At the r2SCAN+SOC level, a (001) thin film of CuPt2 (thickness ~11 Å, Ni replacing the outermost Pt atoms) shows a magnetic moment per atom of 0.3 μB per atom.